## a-SiYLaOx (Si:Y:La = 50:29:21)
r2SCAN+rVV10 results
remark: a learned potential made the glass
harmonic heat capacity (100 K): 0.208 J/(g K)
harmonic heat capacity (150 K): 0.307 J/(g K)
harmonic heat capacity (200 K): 0.384 J/(g K)
harmonic heat capacity (250 K): 0.443 J/(g K)
harmonic heat capacity (300 K): 0.490 J/(g K)
harmonic heat capacity (400 K): 0.557 J/(g K)

## a-Ge–Sb–Se–S (7 at.% Ge, 35 at.% Sb, 8 at.% Se and 50 at.% S)
r2SCAN+rVV10 results
remark: a learned potential made the glass
harmonic heat capacity (100 K): 0.223 J/(g K)
harmonic heat capacity (150 K): 0.275 J/(g K)
harmonic heat capacity (200 K): 0.303 J/(g K)
harmonic heat capacity (250 K): 0.320 J/(g K)
harmonic heat capacity (300 K): 0.330 J/(g K)
harmonic heat capacity (400 K): 0.341 J/(g K)

## a-HfLaOx (Hf:La = 64:36)
r2SCAN+rVV10 results
remark: a learned potential made the glass
harmonic heat capacity (500 K): 0.331 J/(g K)
harmonic heat capacity (600 K): 0.340 J/(g K)

## a-AlZrOx (Al:Zr = 78:22)
r2SCAN+rVV10 results
remark: a learned potential made the glass
harmonic heat capacity (500 K): 0.824 J/(g K)
harmonic heat capacity (600 K): 0.864 J/(g K)

## a-SiAlBOx (Si:Al:B = 52:35:13)
r2SCAN+rVV10 results
remark: a learned potential made the glass
harmonic heat capacity (100 K): 0.266 J/(g K)
harmonic heat capacity (150 K): 0.425 J/(g K)
harmonic heat capacity (200 K): 0.560 J/(g K)
harmonic heat capacity (250 K): 0.674 J/(g K)
harmonic heat capacity (300 K): 0.769 J/(g K)
harmonic heat capacity (400 K): 0.912 J/(g K)

## a-AlTiOx (Al:Ti = 86:14)
r2SCAN+rVV10 results
remark: a learned potential made the glass
harmonic heat capacity (100 K): 0.214 J/(g K)
harmonic heat capacity (150 K): 0.385 J/(g K)
harmonic heat capacity (200 K): 0.538 J/(g K)
harmonic heat capacity (250 K): 0.663 J/(g K)
harmonic heat capacity (300 K): 0.761 J/(g K)
harmonic heat capacity (400 K): 0.895 J/(g K)

## a-AlSiTiBaOx (Al:Si:Ti:Ba = 45:35:13:7)
r2SCAN+rVV10 results
remark: a learned potential made the glass
harmonic heat capacity (100 K): 0.239 J/(g K)
harmonic heat capacity (150 K): 0.376 J/(g K)
harmonic heat capacity (200 K): 0.492 J/(g K)
harmonic heat capacity (250 K): 0.588 J/(g K)
harmonic heat capacity (300 K): 0.665 J/(g K)
harmonic heat capacity (400 K): 0.777 J/(g K)

## amorphous Zr36Al26Nb23Y15 oxide
r2SCAN+rVV10 results
remark: a learned potential made the glass
harmonic heat capacity (500 K): 0.608 J/(g K)
harmonic heat capacity (600 K): 0.630 J/(g K)